## Pt(111) deposited on andalusite-type Al2SiO5(101)
r2SCAN+rVV10 with HSE06 band edges results
n-type barrier height: 3.53 eV

## interface of Ga0.8125In0.1875Sb with GaSb, (001) orientation, at the in-plane lattice constant of GaSb
HSE06 with spin–orbit coupling results
conduction-band offset (second layer minus the first layer): 0.099 eV
valence-band offset (first layer minus the second layer): 0.065 eV
theoretical band gap of the first layer: 0.425 eV
theoretical band gap of the second layer: 0.589 eV

## P6/mmm AlB2(10-12) on Fd-3m Si(100)
r2SCAN+rVV10 with HSE06 band edges results
remark: this method failed a lab check: a barrier's change between two metals on one substrate
n-type barrier height: 0.55 eV
p-type barrier height: 0.56 eV

## tetragonal BaO2(001) covered by orthorhombic PdSe2(001)
r2SCAN+rVV10 results
work per unit area to separate the interface into two free surfaces: 0.40 J/m²
shortest interatomic distance across the interface: 2.92 Å
interfacial dipole: 0.59 eV